ordered Ta$_{3}$Sn$_{0.5}$Ge$_{0.5}$ (Pm$\bar{3}$, cubic), neutral germanium-site vacancy (V$_{\mathrm{Ge}}$), relative to the pure elements, supercell of 32 atoms
functional: PET-OMAD-S (machine-learned potential)
formation energy E$_{f}$: 4.5 eV

CaScPt4 (F-43m), neutral Pt-on-Sc antisite, 24-atom cell, from the pure elements
functional: PET-MAD-S 1.6 (machine-learned potential)
formation energy E$_{f}$: 2.6 eV

ilmenite NaNbO$_{3}$, neutral antisite niobium on the sodium sublattice (Nb$_{\mathrm{Na}}$), relative to the pure elements, supercell of 40 atoms
functional: DFT (PBE)
remark: doubtful: it includes the strain energy of another functional's geometry
formation energy E$_{f}$: 3.1 eV

ordered GaP$_{0.75}$As$_{0.25}$ (Amm2, orthorhombic), neutral native phosphorus interstitial (P$_{\mathrm{i}}$), relative to the pure elements, supercell of 32 atoms
functional: WC
remark: doubtful: it includes the strain energy of another functional's geometry
formation energy E$_{f}$: 3.5 eV

As1 In2 N1 (R3m, rhombohedral), neutral native arsenic interstitial (As$_{\mathrm{i}}$), relative to the pure elements, supercell of 28 atoms
functional: DFT (PBE)
formation energy E$_{f}$: 1.2 eV

VW4Ge3Si7 (Cm), neutral Si vacancy (site 4 of 7), 30-atom cell, from the pure elements
functional: DFT-LDA
remark: doubtful: it includes the strain energy of another functional's geometry
formation energy E$_{f}$: 3.1 eV

Pb3S2Se (I4/mmm), neutral Cu interstitial, 30-atom cell, from the pure elements
functional: DFT (PBE)
remark: doubtful
formation energy E$_{f}$: 0.9 eV

Al1 As7 In6 (I$\bar{4}$m2, tetragonal), neutral antisite arsenic on the indium sublattice (As$_{\mathrm{In}}$) (site 2 of 3), relative to the pure elements, supercell of 28 atoms
functional: DFT (PBEsol)
formation energy E$_{f}$: 1.7 eV

In6P5As (C222), neutral In vacancy (next to 4 P), 24-atom cell, from the pure elements
functional: DFT-LDA
remark: doubtful: it includes the strain energy of another functional's geometry
formation energy E$_{f}$: 4.4 eV

tetragonal WSi$_{2}$ (I4/mmm, tetragonal), neutral interstitial hydrogen atom (H$_{\mathrm{i}}$), W-rich limit, 27-atom supercell
functional: MACE-MPA-0 (machine-learned potential)
formation energy E$_{f}$: 1.3 eV

α-PbO2-type SnO$_{2}$ (Pbcn, orthorhombic), neutral oxygen-site vacancy (V$_{\mathrm{O}}$), O-rich limit, 48-atom supercell
functional: DFT (PBEsol)
formation energy E$_{f}$: 3.9 eV

Hf5Ga3 (P63/mcm), neutral Ga interstitial, 32-atom cell, Ga-rich
functional: rev-vdW-DF2
remark: doubtful: it includes the strain energy of another functional's geometry
formation energy E$_{f}$: 0.2 eV